formula & case & method & remark & change in adsorption energy relative to the clean surface (positive = weaker binding) [eV] \\
\hline
atomic O adsorbed on Ru(0001) precovered with 2.5 acac per nm² & 1.59 nm² cell, acac: acetylacetonate & r²SCAN+rVV10//rev-vdW-DF2 & the same calculation in rev-vdW-DF2 missed its lab check on clean surfaces; the clean surface's cell may differ in width & 0.18 \\
adsorbed MoF5 on Mo(110) with preadsorbed F at 7.1 atoms/nm² & surface cell area 1.12 nm² & rev-vdW-DF2 & this method missed its lab check on clean surfaces; the layer rearranges into a higher form than its reference, and a lower one may exist; it may split as it lands; an adsorbed state may be short-lived & 0.68 \\
atomic H adsorbed on Ir(111) precovered with 3.1 acac per nm² & 1.61 nm² cell, acac: acetylacetonate & optB88-vdW//rev-vdW-DF2 & the same calculation in rev-vdW-DF2 missed its lab check on clean surfaces; the layer rearranges into a lower form than its reference; the search may have missed a lower arrangement of the layer; the clean surface's cell may differ in width & 0.16 \\
adsorbed MoO2Br2 on tetragonal MoSi2(112) (Si termination, 12.1 O/nm² preadsorbed) & surface cell area 1.24 nm² & optB88-vdW//rev-vdW-DF2 & the same calculation in rev-vdW-DF2 missed its lab check on clean surfaces; the surface itself rearranges; the layer rearranges into a higher form than its reference, and a lower one may exist; it may split as it lands; an adsorbed state may be short-lived; the layer has a lower arrangement that the search missed; may include a further rebuilding of the surface; it binds differently on the clean surface & 1.24 \\
O-precovered (13.7 nm⁻²), Al-terminated θ-CuAl2(001) with adsorbed HCl & surface cell area 1.46 nm² & rev-vdW-DF2 & this method missed its lab check on clean surfaces; the surface itself rearranges; the layer rearranges into a lower form than its reference; an adsorbed state may be short-lived; the layer has a lower arrangement that the search missed; may include a further rebuilding of the surface; it binds differently on the clean surface & 0.32 \\
HCOOH adsorbed on Rh(111) precovered with 4.0 CH3C per nm² & 1.01 nm² cell & RPBE//rev-vdW-DF2 & the same calculation in rev-vdW-DF2 missed its lab check on clean surfaces; an adsorbed state may be short-lived & 0.14 \\
atomic Cl adsorbed on Ni/Si-terminated NiSi(111) precovered with 1.9 (Cp) per nm² & surface cell area 1.54 nm² & r²SCAN+rVV10//rev-vdW-DF2 & the same calculation in rev-vdW-DF2 missed its lab check on clean surfaces; the clean surface's cell may differ in width & -0.14 \\
Co(acac)2 adsorbed on Si-terminated CoSi2(111) precovered with 4.0 Si per nm² & 1.49 nm² cell, acac: acetylacetonate & RPBE//rev-vdW-DF2 & the same calculation in rev-vdW-DF2 missed its lab check on clean surfaces; it binds differently on the clean surface & -0.60 \\
Ni(CH2CHCH2)Cp adsorbed on Al/Ni-terminated NiAl(110) precovered with 0.6 Ni(Cp) per nm² & 1.64 nm² cell & rev-vdW-DF2 & this method missed its lab check on clean surfaces; the clean surface's cell may differ in width & -0.11 \\
TiI4 adsorbed on the Cl-precovered Si-terminated C54-TiSi2(111) surface (10.3 Cl/nm²) & surface cell area 1.36 nm² & RPBE//rev-vdW-DF2 & the same calculation in rev-vdW-DF2 missed its lab check on clean surfaces; the surface itself rearranges; the layer rearranges into a lower form than its reference; it may split as it lands; an adsorbed state may be short-lived; the layer has a lower arrangement that the search missed; may include a further rebuilding of the surface; it binds differently on the clean surface & 0.16 \\
Sc(CH3NC(CH3)NCH2) adsorbed on Al/Sc-terminated Al3Sc(111) precovered with 12.1 N per nm² & surface cell area 1.16 nm² & r²SCAN+rVV10//rev-vdW-DF2 & the same calculation in rev-vdW-DF2 missed its lab check on clean surfaces; the surface itself rearranges; the layer rearranges into a lower form than its reference; the layer has a lower arrangement that the search missed; may include a further rebuilding of the surface; it binds differently on the clean surface & -3.01 \\